DFT results

Task: estimate the DFT (r2SCAN) result for intermetallic CoNi5Ir2 in Pbam.
Answer: maximum ρλ over the transport axes 8.16 ×10⁻¹⁶ Ω m² and current spin polarisation P 51 %